Simulation summary

RPBE run on CsSrBr₃ (Pnma), compare: mixture finished: GGA-RPBE atomic volume = 45.79 Å^3/atom, RPBE enthalpy of formation ΔHf at 0 K = -2.030 eV per atom